1. H-covered Si(001)-2×1, with one Sb atom just under the site, reaction H* + H* → H2(g) (recombinative desorption) at neighbouring atoms of two dimers in one row (Si-H and Si-H), surface cell area 2.36 nm²: HSE06-D3(BJ)//r2SCAN+rVV10 (remark: not checked against measurements; its electronic state is in doubt) reaction energy including product desorption 1.13 eV, reaction energy ΔE before by-product desorption, products adsorbed 1.07 eV, desorption energy of the gaseous product 0.07 eV
2. interstitial H near the a-Al₂O₃/a-InGa₃Zn₂O₈ interface, 1.9 Å inside a-Al₂O₃ from interface 1, coordinated by 1 O (q = +1) or 1 Ga (q = -1): HSE (remark: one site in one model; one charge is only metastable; the H stays a proton, with its electrons on the stack's own atoms; this method missed its lab check) ε(+1/0) − E_VBM, a-InGa₃Zn₂O₈ 3.89 eV, thermodynamic transition level (+1/0), energy below the conduction band minimum of amorphous InGa₃Zn₂O₈ -1.03 eV, ε(+1/0) − E_VBM, a-Al₂O₃ 3.59 eV, thermodynamic transition level (+1/0), energy below the conduction band minimum of amorphous Al₂O₃ 1.85 eV
3. loss of one H atom from adsorbed CH₃CH₂CH₂CH₂ to the Rh(211) surface, leaving CH₃CH₂CH₂CH* and H*: harmonic transition-state theory on RPBE//rev-vdW-DF2 base-10 logarithm of the forward reaction rate constant in s⁻¹ at 200 °C 10.6, base-10 logarithm of the forward reaction rate constant in s⁻¹ at 300 °C 11.0, base-10 logarithm of the forward reaction rate constant in s⁻¹ at 400 °C 11.4, log10 of the reverse rate coefficient in s⁻¹ per surface site at 300 °C, for unit coverages of the reacting species 8.5
4. ionizing collision of an electron with a free SbO molecule yielding Sb + O⁺ + 2e: r2SCAN-D4//ωB97X-D3(BJ) (remark: not checked against measurements) reaction threshold energy from thermochemistry at 0 K 17.94 eV
5. YAl3N4 [Cm], As on Al's site, an ordered alloy, on the 2a site with 4 N neighbours at a mean 1.96 Å: r2SCAN with HSE06 band edges highest stable charge state 2 e
6. substitutional Sb on one Si site 2.7 Å below the Si-terminated IrSi(011) surface, b < a < c setting: BEEF-vdW on rescaled rev-vdW-DF2 geometries (remark: the same calculation in rev-vdW-DF2 missed its lab check on pure metals; reference state: a whole plane shifted sideways, so it may depend on the slab's size) energy of segregation from the corresponding site 4.5 Å deep to this site (negative if favorable) 0.08 eV
7. hcp Ru (101̄1)[12̄10] symmetrical tilt grain boundary containing O, interstitial solute, areal density 2.53 nm⁻²: r²SCAN d_min(O-Ru) 1.92 Å, net atomic charge of the O solute from Bader analysis -0.98 e, solute-induced expansion normal to the boundary (relative to the clean boundary) 0.14 Å
8. low-density non-crystalline InGaZnO₄ (mass density 5.24 g/cm³), O atom (bonded to 1 In and 2 Ga; 2.86 Å from the defect) at an O vacancy holding two H (charge +2; as one H on metal and a hydroxyl; the missing O was bonded to 1 In, 1 Ga and 1 Zn; nearest metals Ga at 1.6 Å, Zn at 2.0 Å, Zn at 3.0 Å, In at 3.0 Å and In at 3.6 Å): HSE06 on r2SCAN geometries (remark: such values missed their lab check; a learned potential made the glass) oxygen-17 quadrupolar coupling C_Q 5.54 MHz
9. gas-phase oxidative addition Rh(hfac)(CO)2 + SiH4 → RhH(SiH3)(hfac)(CO)2, hfac: hexafluoroacetylacetonate: r2SCAN-D4//ωB97X-D3(BJ) (remark: the same calculation in ωB97M-V missed its lab check on transition metals' reaction enthalpies) enthalpy change of the reaction at 298 K -6.7 kJ/mol
10. Si-C bond-breaking step in wet etching of low-k SiCOH (modeled by the Si(CH₃)₃-CH₃ cluster) by HF in water, 1 M etchant, +3 explicit H2O, direct reaction, no adduct formed: ωB97M-V/C-PCM//B3LYP-D4 (remark: this method missed its lab check) Gibbs free energy of association of the separated reactants into the reactant complex at 25 °C 36.0 kJ/mol, free energy ΔG at 25 °C of the first activated complex, for transfer of H, taking the separated reactants as zero 176.7 kJ/mol, free energy ΔG_int at 25 °C of the reaction intermediate prior to bond scission relative to the free reactants 168.9 kJ/mol, Gibbs energy of the second transition state relative to the separated reactants (Si-F forms and Si-C breaks, 25 °C) 173.1 kJ/mol, G_rel of the product complex (25 °C, reference: infinitely separated reactants) -82.5 kJ/mol
11. wurtzite-phase GaN, ε_biax = +3%, (0001) film, single ferroelectric domain: LDA (remark: not checked against measurements) effective d33 of a film clamped by its substrate, along the film normal 3.33 pm/V
12. Pca2_1 Hf₀.₅Zr₀.₅O₂ (010) slab in vacuum (6 cation layers), polar axis: c, ordering: alternate Hf/Zr planes, surface substitution: O → NH, count on each face: 1 per 27 Å² cell: r2SCAN+rVV10 (remark: not checked against measurements; sensitive to the arrangement of H) average Bader charge on the cations of cation plane 1, counting from the surface of higher vacuum energy 2.56 e, average Bader charge on the cations of cation plane 2, counting from the surface of higher vacuum energy 2.66 e, average Bader charge on the cations of cation plane 3, counting from the surface of higher vacuum energy 2.67 e, average Bader charge on the cations of cation plane 4, counting from the surface of higher vacuum energy 2.67 e, average Bader charge on the cations of cation plane 5, counting from the surface of higher vacuum energy 2.66 e, average Bader charge on the cations of cation plane 6, counting from the surface of higher vacuum energy 2.57 e
13. H-terminated Si(001)-(2×1) under −3.0% in-plane strain, neutral P atom on Si's site, surface cell area 2.22 nm²: RPBE//r2SCAN+rVV10 (remark: r2SCAN+rVV10 missed its lab check) E_seg, 9th → 6th layer (negative if favorable) 0.01 eV, segregation energy from the ninth atomic layer to the top atomic layer, with that site's H gone to the gas as ½ H2 (negative if favourable) -0.66 eV
14. gaseous HfCp2F⁻, singlet, anion of: bis(cyclopentadienyl)fluorohafnium: ωB97M-V//ωB97X-D3(BJ) E_el(S = 1) − E_el(S = 0) 0.44 eV
15. Al3Ti [I4/mmm], off-center O on Al's site, the 2b Al site, D022 structure: PBEsol + defect scattering theory (remark: not checked against measurements) Tr(Δρ_0)/(3c) (c → 0) 31.1 μΩ cm per at.%
16. baddeleyite-type HfO₂, rhodium-for-hafnium substitution, lowest-energy structure taken separately for each charge: HSE (remark: not checked against measurements) lowest diagonal component of the elastic dipole tensor in its principal axes, for charge state -1 and a Fermi level at the valence band edge (positive if it swells the crystal) -8.2 eV, intermediate principal value of the elastic dipole tensor (positive = expansive) for charge state -1, Fermi level at the VBM -1.2 eV, maximum principal elastic dipole, charge -1, E_F − E_VBM = 0 (positive for expansion) 4.9 eV
17. butanal adsorbed on hydroxylated α-Al2O3(0001), with 15.3 bridging OH per nm², molecular adsorbate, areal density 0.73 nm⁻²: ωB97M-V//r2SCAN+rVV10 (remark: not checked against measurements) binding energy to the surface (negative if bound) -0.73 eV
18. Ru(CO)₃⁻ + PH₃ dissociation channel of gas-phase Ru(CO)₃(PH₃)⁻: ωB97M-V//ωB97X-D3(BJ) (remark: not checked against measurements) dissociation energy at 0 K 1.24 eV
19. hydroxylated (111)-oriented slab of bixbyite In₂O₃ with 3.4 bridged OH groups per nm², C atom (in C6H6N; bonded to N and 2 C) of the adsorbed product of the step OH* + aniline → NHPh* + H2O, adsorbed at an areal density of 0.56/nm²: r2SCAN+rVV10 (remark: the product may have lower forms) d_C-N 1.36 Å, length of the shortest carbon–carbon bond 1.42 Å, C-C bond length (max) 1.43 Å, vertical distance above the highest heavy atom of the adsorbate-free surface 0.9 Å
20. Ge [Fd3̄m, #227], ordered alloy formed by replacing 1 out of every 8 Ge atoms with Si, cell formula Ge₇Si, SG P4̄3m, charge 0, shear plane (111), shear direction [112̄], other σ_ij = 0: r²SCAN true shear stress at a shear strain of 21% 6.27 GPa, true shear stress at a shear strain of 24.5% 6.49 GPa, true shear stress at a shear strain of 28% 6.60 GPa, true shear stress at a shear strain of 29.8% 6.62 GPa, true shear stress at a shear strain of 31.5% 6.61 GPa, true shear stress at a shear strain of 33.2% 6.45 GPa
21. WSi₂ (tungsten silicide) [I4/mmm, #139], (001) facet, outer planes as cut: Si/W/Si/Si at depths of 0.0/1.3/2.6/3.9 Å, axes: 3.2 × 3.2 × 7.9 Å: rev-vdW-DF2 (remark: not checked against measurements) specific surface energy 2.66 J/m²
22. amorphous oxide with a metal composition of In:Ga:Zn = 2:1:1, O atom (bonded to 4 In; 3.99 Å from the defect) at an O vacancy (charge 0; the missing O was bonded to 3 In and 1 Zn; nearest metals Zn at 1.7 Å, In at 2.1 Å, In at 2.1 Å, In at 2.6 Å and In at 3.5 Å): LAK on r2SCAN geometries (remark: such values missed their lab check; a learned potential made the glass) oxygen-17 quadrupolar coupling C_Q 2.78 MHz
23. amorphous In-Zn oxide (In:Zn = 1:3), Zn atom (bonded to 4 O; 2.59 Å from the defect) at interstitial H (charge -1; as a hydroxyl; nearest metals In at 2.3 Å, Zn at 2.4 Å, Zn at 2.6 Å, In at 2.7 Å and Zn at 2.7 Å): HSE06 on r2SCAN geometries (remark: such values missed their lab check; a learned potential made the glass; it may ionize in a larger cell; metals trap two of the electrons, and in HSE06 such forms are almost never as stable as charge +1; the sign means little, as η is near 1) ⁶⁷Zn NQCC (C_Q) -21.6 MHz
24. amorphous sp²-bonded BN, one Cl2 molecule, at one cell's lowest site, centred 2.63 Å from the nearest atom of the undisturbed glass, closest contact Cl to N 2.25 Å: rev-vdW-DF2 on r2SCAN+rVV10 geometries (remark: not checked against measurements; the glass is a bond-switching model; for the intact gas, which may also react with the glass) binding energy of the dissolved species in the host (free gas as zero, negative if bound) -0.04 eV